First-principles data

| crystal | space group | case | method | remark | result |
|---|---|---|---|---|---|
| Ca-atom interstitial in amorphous SiCN:H film material with hydrogen concentration of 21 at.% | - | defect charge 0, energetically preferred site of each cell, arithmetic mean over cells | DD-PBE0 on r2SCAN geometries | not checked against measurements; the glass is a bond-switching model; the guest binds to a flaw of the glass in some cells; the glass settled further in some cells | solution energy relative to a free calcium atom -5.06 eV |
| bare Co(0001) | - | F atom (in F5W; bonded to W, and to Co of the surface; F-W 2.01 Å, F-surface Co 2.09 Å; one of 2 alike) of the adsorbed product of the step WF6 → WF5* + F*, coverage 1.19 per nm² | r2SCAN+rVV10 | the product may have lower forms | vertical distance above the highest heavy atom of the adsorbate-free surface 2.1 angstrom |
| α-Al2O3 | - | hafnium–vacancy defect pair (Hf_Al–V_Al), charge -1, spin 1/2, about C1 symmetry, nucleus: Al with 6 O at 1.88 to 1.94 Å, part of the defect, 3.66 Å from the atom with the most spin | PBEsol on HSE06 geometries | the isotropic part lacks core polarization | isotropic hyperfine parameter a for ²⁷Al -0.75 MHz; axial part b of the aluminum-27 hyperfine interaction (A∥ = A_iso + 2b) 0.28 MHz |
| monoclinic HfO2 | P21/c | Ta on Hf's site next to interstitial N, charge +1, spin 1/2, about C1 symmetry, nucleus: O with 1 Ta at 2.00 Å and 2 Hf at 2.09 to 2.14 Å, 2.93 Å from the atom with the most spin | DD-PBE0 on HSE06 geometries | this charge is never the stable one; the sign means little, as η is near 1 | eQV_zz/h at the ¹⁷O nucleus -2.19 MHz |
| O vacancy with added 2 F near the interface of SiO2 on Si0.75Ge0.25(001) strained to Si | - | in the Si0.75Ge0.25, 0.3 Å away from interface 1 | HISS | one site in one model; includes a wider rearrangement of the stack; not checked against measurements | passivation reaction energy relative to F2 molecules, with the Fermi level at Si0.75Ge0.25 midgap (negative if exothermic) -8.62 eV; passivation reaction energy (negative if exothermic) from 2 HF, releasing H2 (Fermi level at mid-gap of Si0.75Ge0.25) -2.53 eV |
| BP | F-43m, cubic | stretched along [111], otherwise unconstrained | DFT (r2SCAN) | - | tensile stress (true) at 15% extension 36.4 GPa; tensile stress (true) at 17.5% extension 35.6 GPa |
| monoclinic ZrO2 | P21/c | Al on Zr's site next to Hf on Zr's site, charge 0, spin 1/2, about C1 symmetry, nucleus: Al with 6 O at 1.85 to 2.11 Å, part of the defect, 2.11 Å from the atom with the most spin | r2SCAN on HSE06 geometries | a lower, rearranged state exists | aluminum-27 nuclear quadrupole coupling eQV_zz/h 5.92 MHz; N↑ − N↓ in the atom's Voronoi cell -0.008 electrons |
| transition state of the gas-phase abstraction Mo((CH3)3CN)2Cl2 + H → Mo(CH3C(CH2)(CH3)N)((CH3)3CN)Cl2 + H2 | - | S = 1/2 pathway | ωB97X-D3(BJ) | - | modulus of the imaginary frequency ω‡ 1328 1/cm; Hirshfeld partial charge summed over the first reactant's atoms 0.03 e; fragment spin population of reactant 1 0.62 |
| O dangling bond (backed by one Ge) near the interface of GeO2 on Ge(111) | - | 5.3 Å from interface 2 on the amorphous GeO2 side | DFT (r2SCAN) | one site in one model; shallow levels aren't counted | stable charge q for EV ≤ EF ≤ EC of Ge -1 e |
| gas-phase dissociation W(CO)5(NMe3)⁺ → W(CO)4(NMe3)⁺ (rearranged) + CO | - | - | ωB97M-V//ωB97X-D3(BJ) | not checked against measurements; far from the other functionals | 0 K dissociation energy 1.40 eV |
| Al(CH3CH(CH2)CH3)2(iPr-amd) adsorbed on Al/Cu-terminated η2-CuAl(001) (axes b < c < a) | - | iPr-amd: N,N'-diisopropylacetamidinate | optB88-vdW//rev-vdW-DF2 | the same calculation in rev-vdW-DF2 missed its lab check on binding energies; some starts fell apart, so it may be short-lived | harmonic Gibbs free energy of adsorption at 10 Pa and 200 °C 0.08 eV; harmonic Gibbs free energy of adsorption at 10 Pa and 300 °C 0.45 eV; harmonic Gibbs free energy of adsorption at 10 Pa and 400 °C 0.81 eV |
| pristine rhodium (111) substrate | - | N atom (bonded to H and 2 C, and to Rh of the surface) of intact adsorbed HNEt2, coverage 1.01 × 10¹⁴ cm⁻² | r2SCAN ΔSCF on r2SCAN+rVV10 geometries | not checked against measurements | core-level N 1s binding-energy shift (relative to N bonded to H and 2 C in gaseous HNEt2, after adding the adsorbate-free surface's work function) 0.32 eV; initial-state part of the N 1s shift (relative to N bonded to H and 2 C in gaseous HNEt2, after adding the adsorbate-free surface's work function) 3.28 eV; final-state (screening) part of the N 1s shift (relative to N bonded to H and 2 C in gaseous HNEt2, after adding the adsorbate-free surface's work function) -2.96 eV |
| amorphous 1:3:2 indium-gallium-zinc oxide | - | H atom (neighbours In at 1.73 Å (which has 5 O), In at 2.03 Å (5 O), Ga at 2.16 Å (5 O); nearest O at 2.41 and 2.46 Å) at an O vacancy with one H 4.2 Å away (charge 0; as H on metal; the missing O was bonded to 2 In and 1 Ga; the metals nearest to the vacant site are Ga at 1.9 Å, Zn at 1.9 Å, Zn at 2.3 Å, In at 3.1 Å and Ga at 3.8 Å) | HSE06 on r2SCAN geometries | a learned potential made the glass; this form is never the stable one in HSE06 | s-like net spin within the atom's PAW radius 0.001 electrons |
| amorphous oxide of In and Zn in the atomic ratio 2:1 | - | O atom (neighbours Zn at 1.92 Å (which has 4 O), Zn at 2.02 Å (4 O), Zn at 2.05 Å (3 O), In at 2.23 Å (5 O); 2.67 Å from the defect) at interstitial H (charge -1; as H on metal; nearest metals Zn at 1.7 Å, In at 2.1 Å, In at 3.0 Å, Zn at 3.3 Å and In at 3.9 Å) | HSE06 on r2SCAN geometries | such values missed their lab check; a learned potential made the glass; usually not the lowest form at this charge | ¹⁷O C_Q -1.40 MHz; electric-field-gradient (EFG) asymmetry η 0.47 |
| antiparallel bilayer of H-WTe2 on ZrS2 in AbC CbC stacking | - | bottom-up stacking notation, uppercase anions, strained into a commensurate 1×1 cell | HSE06-D3(BJ) on r2SCAN+rVV10 geometries | not checked against measurements | electrostatic potential jump from the vacuum below to the vacuum above 231.1 mV |
| alpha-quartz SiO2 | P3221, trigonal | aluminum–fluorine defect pair (Al_Si–F_i), spin magnetic moments of 1 and 0 μB in charge states -1 and -2, respectively | DFT (r2SCAN) | it has rearranged away from the named sites; the pair isn't bound at some charges; such values missed their lab check | ΔE_rel at q = -1, initial geometry q = -2 1.20 eV; SHR in charge state -1, from the geometry of charge state -2 25; energy of the effective phonon mode at charge -1, 1D configuration coordinate for the -1/-2 transition 39 meV; ΔE_rel at q = -2, initial geometry q = -1 1.95 eV; SHR in charge state -2, from the geometry of charge state -1 41; energy of the effective phonon mode at charge -2, 1D configuration coordinate for the -1/-2 transition 42 meV |
| amorphous oxide of In and Zn in the atomic ratio 5:1 | - | In atom (bonded to 4 O; 3.32 Å from the defect) at interstitial H (charge +1; as a hydroxyl; nearest metals In at 2.6 Å, In at 2.8 Å, In at 2.9 Å, In at 2.9 Å and In at 3.1 Å) | HSE06 on r2SCAN geometries | such values missed their lab check, which had only other elements; a learned potential made the glass | ¹¹⁵In C_Q 193 MHz |
| cleavage of the Sn–O bond by H3PO4 in water for the Sn(OH)3-OSn(OH)3 cluster model of SnO2 | - | 6 extra explicit H2O, [etchant] = 1 M, incoming ligand coordinates to the metal first | ωB97M-V/C-PCM//B3LYP-D4 | this method missed its lab check; the metal has fewer neighbors than in many solids, so may react far more easily than its film; the metal may hold too few waters; ωB97M-V's barriers on metals are below measured ones; forms with a further bridge, which can be much lower, were left out | activation free energy at 25 °C (largest rise from the reactants or any earlier minimum) 60.8 kJ/mol; log10 of the reaction rate per bond in 1/s from the Eyring equation at 25 °C with 1 M etchant 2.1 |
| amorphous 5:1:6 indium-gallium-zinc oxide | - | In atom (bonded to 6 O; to 5 O without the defect; 3.72 Å from the defect) at an O vacancy (charge +2; the missing O was bonded to 3 In and 1 Ga; nearest metals In at 2.4 Å, In at 2.5 Å, Ga at 2.6 Å, In at 2.8 Å and Zn at 3.4 Å) | DFT (r2SCAN) | not checked against measurements; a learned potential made the glass; without the cell's charged background, about 0.2 eV higher per unit of positive charge; with the core hole its sign may differ | ΔEB(In 1s, initial state) with respect to the pristine-film In average -0.12 eV; defect-induced initial-state shift in the In 1s binding energy of the same atom 0.04 eV |
| substitutional Ru on the Ta site 3.7 Å below the N-terminated ε-TaN(10-11) surface | - | - | rev-vdW-DF2 | this method missed its lab check on pure metals | ΔE_sub (Ru from Ru(s), Ta to Ta(s)) 4.32 eV |
| the reaction CH3CH2OH* → CH3CH2O* + H* on Ir(111) precovered with 1.9 hfac per nm² | - | 1.61 nm² cell, hfac: hexafluoroacetylacetonate | r2SCAN+rVV10//rev-vdW-DF2 | the same calculation in rev-vdW-DF2 missed its lab check on clean surfaces' barriers; the clean surface's cell may differ in width | difference in gas-referenced transition-state energy between the covered and clean surfaces (covered − clean) -0.01 eV |
| single adatom of Mo on Cu(100) with one quarter of its top-layer sites taken by W | - | - | DFT (PBEsol) | a lower site may have been missed; the adatom is metastable, as it's lower once it enters or rearranges the surface; the adatom is partly embedded, or the surface buckles under it; the added element's arrangement is assumed | d(ad–W), shortest, most stable site 2.18 angstrom; height above the topmost atom of the clean surface at the most stable adsorption site 1.42 angstrom; Bader charge at the lowest-energy site 0.25 e; unsigned Hirshfeld spin moment of the adatom in its ground-state adsorption site 0.00 μ_B |
| interstitial hydrogen in amorphous indium gallium magnesium oxide (In:Ga:Mg = 1:1:1) | - | 154-atom supercell, sample 3, EF at the CBM, referenced to ½H2 | hybrid DFT (HSE06) | a learned potential made the glass; the activation energy is too high, to judge by measurements on In-Ga-Zn oxides | ΔEf(min) + ΔEm(long-range) for charge state +1 0.86 eV |
| amorphous oxide of In and Ga in the atomic ratio 1:5 | - | O atom (neighbours Ga at 1.90 Å (which has 4 O), Ga at 1.93 Å (4 O), Ga at 1.97 Å (4 O); 1.5 Å from the defect) at an O vacancy (charge +2; the missing O was bonded to 3 Ga; nearest metals Ga at 1.4 Å, Ga at 2.2 Å, Ga at 2.4 Å, Ga at 3.4 Å and Ga at 3.5 Å) | r2SCAN with a full core hole | such values missed their lab check; a learned potential made the glass; the structure isn't a minimum in HSE06; includes a lasting rearrangement of the glass | O K-edge XANES onset shift (same atom, with defect minus without) 0.89 eV; change in oxygen K-edge X-ray absorption centroid energy from that of the same atom without the defect -0.16 eV |
| a-HfO2 on a-In3GaZn2O8 | - | In atom (bonded to 5 O at 2.09 to 2.17 Å; 2.3 Å from the defect's centre; 1.8 Å into the amorphous In3GaZn2O8 from the interface) at an O vacancy (charge +2; 0.4 Å into the amorphous HfO2 from the interface) in a stack | PBEsol ΔSCF on HSE06 geometries | atoms' shifts narrowly missed their lab check; one small model of the interface; includes a wider rearrangement of the stack; atoms move off their sites | In 3d core-electron binding energy shift (ΔCEBE), zeroed at the interior average of the amorphous In3GaZn2O8 film without the defect 0.43 eV; initial-state contribution to the In 3d core-level shift relative to the mean line position inside defect-free amorphous In3GaZn2O8 0.46 eV; In 3d final-state shift, referenced to the mean peak position in the interior of the pristine amorphous In3GaZn2O8 -0.03 eV |
| GaF3(01-12) at its fivefold site | - | reaction Ga(Me2amd)2* + F* + H(Me2amd)(g) → Ga(Me2amd)3* + HF(g) (Me2amd = N,N'-dimethylacetamidinate) at a top Ga atom (originally bonded to 5 F), 2.01 nm² cell | ωB97M-V//r2SCAN+rVV10 | not checked against measurements; a state may be metastable | energy of reaction for ligand uptake 0.94 eV |
| Si(110) slab with H atoms on the remaining surface sites | - | band of the bend of SiH bonded to three Si (2 modes per cell) at the reacting site after the step Ge2H6(g) → Ge2H5* + H* (at two bonded surface atoms (bare Si and bare Si)), 1.3 nm² surface cell | rev-vdW-DF2 | the product may have lower forms | intensity-weighted average harmonic wavenumber 612 1/cm |
| La-substituted polar orthorhombic HfO2 with La on 6.25% of cation sites and 1.56% of the O sites vacant to compensate it | - | ε = +2% (biaxial), (001) film, Hf30La2O63 SQS supercell, uniform P reversal, oxygen moving across the cation planes via a Pbcm structure | DFT (r2SCAN) | not checked against measurements | ferroelectric switching energy barrier 179.0 meV per formula unit; reaction energy of polarization switching, E_final − E_initial, without dopant rearrangement 8.1 meV per formula unit; spontaneous polarization Ps (half the switched charge along c) 72.0 μC/cm² |
| aqueous cleavage of the Si-O bond of Si(CH3)(OH)2-OH (a cluster model of a low-k organosilicate) by OH⁻ | - | 3 additional explicit water molecules, 1 M etchant, associative mechanism | r2SCAN-D4/SMD//B3LYP-D4 | this method missed its lab check; the change with temperature is unreliable | log10 of the reaction rate per bond in 1/s from the Eyring equation at 80 °C with 1 M etchant 4.4 |
| wurtzite GaN with Be on 25% of the cation sites and Zr on 25% of the cation sites | - | stress-free, one quasi-random Ga24Be12Zr12N48 cell | hybrid DFT (HSE06) | not checked against measurements | static dielectric constant in the c-plane, strain-clamped 12.88; static dielectric constant parallel to c at constant strain, ε∥^S 19.21 |
| anatase TiO2 | I41/amd, tetragonal | manganese-for-titanium substitution, charge +1, spin 2, about Cs symmetry, nucleus: Ti with 6 O at 1.91 to 1.99 Å, 3.0 Å from the atom with the most spin | DD-PBE0 on HSE06 geometries | hardly checked against measurements for such a metal; a lower, rearranged state exists; a state with opposed spins is lower; the ground state is unsure | isotropic part of the ⁴⁷Ti hyperfine tensor -1.27 MHz; ⁴⁷Ti anisotropic hyperfine coupling b (A∥ = a + 2b) -0.20 MHz |
| oxygen vacancy in amorphous In–Sn–O (In:Sn = 9:1) | - | site average | r2SCAN + transition-state theory | a learned potential made the glass; not checked against measurements; leaves out hops that are too fast for the theory, which lowers the mean | order of magnitude (log10) of the per-second rate of the vacancy's lowest-barrier move at 100 °C, charge state +2 5.0; order of magnitude (log10) of the per-second rate of the vacancy's lowest-barrier move at 250 °C, charge state +2 7.3; order of magnitude (log10) of the per-second rate of the vacancy's lowest-barrier move at 400 °C, charge state +2 8.6 |